First-principles data

Ru (P63/mmc), B-N interstitial pair, separated by 3.53 Å, 1 host atom adjacent to both, 6 Ru around B, 6 Ru around N, 96-site supercell | PBEsol on rescaled r2SCAN geometries (remark: not checked against measurements; may not be converged with the cell's size) | pair binding energy (positive when binding is favorable) -0.086 eV
Co (Fm-3m), Ti_Co + N_i defect complex, 108-site supercell, pair separation 3.92 Å, 1 common host neighbor, N coordinated by 6 Co | RPBE on rescaled r2SCAN geometries (remark: not checked against measurements) | pair binding energy (positive when binding is favorable) 0.000 eV